Simulation summary

FeSe2 (Pa-3) was studied in r2SCAN, where its modulus of rigidity (G) equals 108 GPa and its E equals 251 GPa.
Within r2SCAN, CoCu2Ni2 (P4/nmm) is found to have an enthalpy of formation of 0.0 eV atom⁻¹.
Within HSE06, NaBiTiReO6 (R3) (remark: with spin-orbit coupling) is found to have a signed distance to the hull of all other phases (positive above) of 168 meV per atom.
Within r2SCAN, Fe4Co4C (I4/mmm) is found to have a total magnetic moment per atom of 2.1 μB per atom.
FNW (P-62m) was studied in r2SCAN, where its density equals 9.01 g/cm^3, its signed distance to the hull of all other phases (positive above) equals 271 meV per atom, its E_coh equals 5.72 eV atom⁻¹ and its total density of states (TDOS) at E_F equals 0.32 per eV per atom.
Within r2SCAN, a B2Ni5Si(001) slab (I4/mcm) (treated as non-magnetic) is found to have a γ_surf of 2.1 J m⁻².
ordered CaMg0.5Zn0.5AsI (P3m1) was studied in HSE06, where its enthalpy of formation equals -1.2 eV atom⁻¹.
Within r2SCAN, Nd2PbPd (Pnma) is found to have a density of 8.83 g/cm^3, a signed distance to the hull of all other phases (positive above) of 63 meV per atom and a total density of states (TDOS) at E_F of 0.40 per eV per atom.
Within r2SCAN+rVV10, a CaNa3Te7Y3(0001) slab (R3m) (remark: may be polar) is found to have a γ_surf of 0.5 J m⁻².
Ca2LaGaS5 (Cmc21) was studied in r2SCAN, where its volume equals 23 A^3/atom.
Within r2SCAN, OScZn (P3) is found to have a volume of 14 A^3/atom.
MoNi4P (P-62m) was studied in r2SCAN, where its volume equals 11 A^3/atom.
Within HSE06+D3, C2F3N (R3m) is found to have an enthalpy of formation of -0.9 eV atom⁻¹.
Within HSE06, Be4SiN4 (Pmma) is found to have a theoretical energy gap of 4.2 eV.
Within r2SCAN+U+rVV10, Cl6CoTh (P21/c) is found to have a density of 4.05 g/cm^3 and a signed distance to the hull of all other phases (positive above) of 21 meV per atom.
Within r2SCAN+rVV10, O8Se4Te2Zn6 (P21) is found to have a volume of 18 A^3/atom.
Within r2SCAN+U, PrCoO3 (Pnma) (remark: 4f moments left out) is found to have a total magnetic moment per atom of 0.4 μB per atom.
Within r2SCAN+rVV10, CoSiTe4 (P4/mmm) is found to have a density of 6.48 g/cm^3, a signed distance to the hull of all other phases (positive above) of 266 meV per atom, an E_coh of 3.21 eV atom⁻¹ and a total density of states (TDOS) at E_F of 0.55 per eV per atom.
BaCNi (P3) was studied in r2SCAN, where its enthalpy of formation equals 0.0 eV atom⁻¹.
YNi9In2 (P4/mbm) was studied in r2SCAN, where its enthalpy of formation equals -0.2 eV atom⁻¹.
Within r2SCAN, Cs2F6LiY (Fm-3m) is found to have a volume of 17 A^3/atom.
Within r2SCAN, an InScZn(210) slab (F-43m) is found to have a γ_surf of 1.3 J m⁻².
Ti2CuBe3 (P63/mmc) was studied in r2SCAN, where its modulus of rigidity (G) equals 98 GPa and its E equals 237 GPa.
Within the learned potential PET-MAD, at its own relaxed structure and not DFT's, BaP2 (C2/c) is found to have a mean atomic volume of the MLFF-optimized structure of 28.30 A^3/atom, a MLIP formation energy (MLIP-relaxed structures) of -0.982 eV atom⁻¹ and a ΔE_MLIP vs. competing phases (all phases MLIP-relaxed) of 37 meV per atom.